## Sc3Sb2Te (space group C2/c)
r²SCAN results
density of electronic states g(E) within roughly 0.4 eV on either side of the Fermi level: 0.442 states/eV per atom
energy relative to the Immm ordering: -0.168 meV atom⁻¹